First-principles data

orthorhombic PtSnSe (Pca2₁) was studied in r²SCAN, where its total magnetic moment per atom equals 0.00 μB per atom.
hexagonal KMo₃S₃ (P6₃/m) (wavelength: 633, thickness: 10) was studied in r2SCAN+rVV10, where its smallest principal plasma frequency ħω_p equals 0.04 eV, its width of the transparency window above the lowest plasmon equals 1.19 eV, its optical reflectivity at a wavelength of 633 nm equals 34 %, its −ε1/ε2 at 633 nm equals 0.00, its lightness L* equals 67 and its color coordinate a* equals 0.00.